DFT results

silicon dangling bond with two silicon back bonds and one oxygen back bond near the interface of lanthanum-doped HfO2 on SiO2/Si(001), 0.5 Å beneath the top (001) surface of Si in contact with SiO2, interface 1 by HSE06 (remark: one site in one model; shallow levels aren't counted) => equilibrium charge state at E_F = E_VBM of Si 1 e, equilibrium charge state at E_F = E_C in Si -1 e
SiO2 on Si(001) (model 3), Si dangling bond (backed by three Si, a centre of the Pb family) with B in place of the Si near the interface, 0.9 Å into the Si from interface 1 by HISS (remark: one site in one model; shallow levels aren't counted) => equilibrium charge state at E_F = E_VBM of Si 0.00 e, equilibrium charge state at E_F = E_C in Si -1 e
nitrogen vacancy near the interface of silicon (001) with Si4O5N2, distance to interface 2 = 0.1 Å, in a-Si4O5N2, Si coordination number 3 by TASK (remark: one site in one model; shallow levels aren't counted; the defect moves or rebonds away from this site; includes a wider rearrangement of the stack) => equilibrium charge state at E_F = E_VBM of Si 1 e, equilibrium charge state at E_F = E_C in Si -1 e
Si dangling bond with three Si back-bonds in the near-interface region of Si(001) covered by HfO2, 0.6 Å beneath the top (001) surface of Si in contact with HfO2, interface 1 by TASK (remark: one site in one model; shallow levels aren't counted) => equilibrium charge state at E_F = E_VBM of Si 0.00 e, equilibrium charge state at E_F = E_C in Si -1 e
interstitial H near the interface of Hf0.5Zr0.5O2/SiO2 on Si(001), 1.4 Å into the amorphous Hf0.5Zr0.5O2 from interface 3, the second interface of SiO2 with Hf0.5Zr0.5O2, bonded to 1 O at charge +1, bonded to 2 Hf + 1 Zr at charge -1 by r2SCAN (remark: one site in one model; shallow levels aren't counted; includes a wider rearrangement of the stack; its depth differs with its charge) => equilibrium charge state at E_F = E_VBM of Si 1 e, equilibrium charge state at E_F = E_C in Si -1 e
H_i close to the Si(001)–Si3N4 boundary, 1.5 Å deep in the amorphous Si3N4 measured from interface #1, number of bonds: 1 to N for charge +1 e, 1 to Si for charge -1 e by TASK (remark: one site in one model; shallow levels aren't counted) => equilibrium charge state at E_F = E_VBM of Si 1 e, equilibrium charge state at E_F = E_C in Si -1 e
nitrogen vacancy near the interface of silicon (001) with Si2N2O, distance to interface 2 = 3.2 Å, in a-Si2N2O, Si coordination number 3 by HISS (remark: one site in one model; shallow levels aren't counted) => equilibrium charge state at E_F = E_VBM of Si 1 e, equilibrium charge state at E_F = E_C in Si -1 e
interstitial hydrogen near the interfaces of a ZrO2/SiO2 bilayer dielectric on Si(001), 1.0 Å into the Si from interface 1, the upper (001) face of Si against SiO2, bonded to 2 Si at charge +1, bonded to 1 Zr at charge -1 by HSE06 (remark: one site in one model; shallow levels aren't counted; its depth differs with its charge) => equilibrium charge state at E_F = E_VBM of Si 1 e, equilibrium charge state at E_F = E_C in Si -1 e